hexagonal C [P6₃/mmc, hexagonal] was studied in r2SCAN+rVV10, where its volume-specific absorption cross-section σ_abs/V of a small sphere in H₂O (400–700 nm) equals 10 μm²/μm³ and its volume-specific absorption cross-section σ_abs/V of a small sphere in H₂O (700–1350 nm) equals 5.8 μm²/μm³.
Within r2SCAN, cubic CaLaZn₄ [F-43m, cubic] is found to have a volume per atom of 20.3 Å3/atom.
tetragonal Li₂HfTiPd₂In₂ [P-4m2, tetragonal] was studied in r2SCAN, where its η of the EFG at Ti equals 0.00, its unsigned quadrupole coupling constant (QCC) of Ti equals 2.04 MHz and its highest NQR transition frequency for Ti equals 0.437 MHz.
Pb3(PO4)2 [C2/c] was studied in r2SCAN, where its elastic modulus c46 equals -13.7 GPa.
cubic ZrNi₄Pd [F-43m, cubic] was studied in r2SCAN, where its net magnetization equals 0.19 T and its spin polarization ratio at the Fermi level equals -59 %.
orthorhombic MoCrNiRu [Pmmm, orthorhombic] was studied in r2SCAN, where its 4d-projected electron count per Ru site in the occupied bands equals 7.3 and its centroid of the occupied Ru 4d PDOS (E_F = 0) equals -3.08 eV.
Mn4SiO4(TeO3)Br2 [P21/m] was studied in r2SCAN+U+rVV10, where its elastic modulus c11 equals 161 GPa, its elastic modulus c12 equals 69.3 GPa, its elastic modulus c13 equals 48.7 GPa, its elastic modulus c22 equals 111 GPa, its elastic modulus c23 equals 51.6 GPa and its elastic modulus c33 equals 62.2 GPa.
monoclinic RaCeBr₄ [C2/c, monoclinic] was studied in HSE06, where its calculated smallest valence-to-conduction band separation at the same k-point equals 0.98 eV.
monoclinic Y₄CI₅ [C2/m, monoclinic] was studied in r2SCAN+rVV10, where its 4d-projected electron count per Y site in the occupied bands equals 2.1, its 2p-projected electron count per C site in the occupied bands equals 3.3, its centroid of the occupied C 2p PDOS (E_F = 0) equals -2.55 eV, its 5p-projected electron count per I site in the occupied bands equals 5.2 and its centroid of the occupied I 5p PDOS (E_F = 0) equals -4.61 eV.
orthorhombic LaH₂At [Pmmn, orthorhombic] was studied in r2SCAN shifted to the HSE06 gap, where its energy at which direct absorption first reaches 1 per micrometre equals 3.06 eV, its calculated absorption onset energy minus bandgap equals 0.28 eV, its energy at which direct absorption first reaches 10 per micrometre equals 3.25 eV, its direct absorption coefficient at 589 nm equals 0.00 per μm and its limiting efficiency of a 0.5-micrometre-thick solar cell based on the direct absorption spectrum equals 3.5 %.
Within r2SCAN, the 119Sn Mössbauer spectrum of Ba2InSn3 [Cm] is found to have an average Mössbauer isomer shift (IS) referenced to CaSnO₃ or SnO₂ of 2.12 mm/s.
Within r2SCAN, rhombohedral SrPtF₆ [R-3m, rhombohedral] is found to have a 5d-projected electron count per Pt site in the occupied bands of 7.4, a centre of gravity of the occupied Pt 5d states with respect to the top of the valence band of -3.12 eV, a 2p-projected electron count per F site in the occupied bands of 5.6 and a centre of gravity of the occupied F 2p states with respect to the top of the valence band of -3.42 eV.
Within r2SCAN, tetragonal Ca₂LaZn₃ [P4/mmm, tetragonal] is found to have a shear modulus of 22.0 GPa, a Young modulus of 55.5 GPa, a lateral contraction ratio ν of 0.26, a mass per unit volume of 4.57 g/cm^3, a bulk modulus of 38.9 GPa and an elastic anisotropy index Aᵁ of 0.85.
OsCl4 [Cmmm] was studied in r2SCAN+rVV10, where its mean Os Bader volume equals 14.0 Å^3 and its mean Cl Bader volume equals 25.6 Å^3.
Ca3Zn2Al7 [R-3m] was studied in r2SCAN, where its bulk modulus equals 66 GPa.
Within r2SCAN, Li4NdTm3Se8 [R-3m] (remark: 4f levels left out) is found to have a calculated band-gap energy of 1.96 eV.